First-principles data

beta-ZrI2, conduction electrons
functional: r2SCAN + spin-orbit coupling
remark: The undoped crystal's own electrons and holes change the coefficient by 10 μV/K or more up to 10¹⁸ per cm³ at 300 K, up to 10²⁰ at 600 K and up to 10²⁰ at 900 K, and the second set's often at heavier doping and lower temperature too. Those values hang on the gap, and on giving electrons and holes the same relaxation time. r2SCAN usually makes a gap too narrow. HSE06 gives these bands a gap of 0.65 eV
Seebeck coefficient S at T = 300 K and doping concentration 1e+18 cm⁻³: -519 μV/K
Seebeck coefficient S at T = 300 K and doping concentration 1e+19 cm⁻³: -447 μV/K
Seebeck coefficient S at T = 300 K and doping concentration 1e+20 cm⁻³: -252 μV/K
Seebeck coefficient S at T = 300 K and doping concentration 1e+21 cm⁻³: -84 μV/K